DFT results

2H-silicon carbide (space group P63mc, No. 186) (under uniaxial strain of -0.5% in the [11-20] direction) was studied in Tersoff (force field), where its total energy per atom referenced to zero strain equals 0.397 meV per atom and its longitudinal stress in uniaxial tension (+) or compression (−) equals -2.529 GPa. Within r2SCAN, Cd2 Hg1 Mg1 S4 (space group Pm, No. 6) (under uniaxial strain of +1.2% in the [001] direction) is found to have a total energy per atom referenced to zero strain of 0.540 meV per atom and a longitudinal stress in uniaxial tension (+) or compression (−) of 0.587 GPa. Hf1 N2 S1 Ti1 (space group I4mm, No. 107) ((001) plane strained biaxially by +0.5%) was studied in MS0, where its total energy per atom referenced to zero strain equals 0.478 meV per atom and its average in-plane normal stress (+ tensile, − compressive) equals 1.157 GPa. Within PBEsol, Al1 N3 Sc2 (space group C2/m, No. 12) (strained +0.75% in shear between [010] and [100]) is found to have a total energy per atom referenced to zero strain of 0.259 meV per atom and a shear stress component of 1.078 GPa.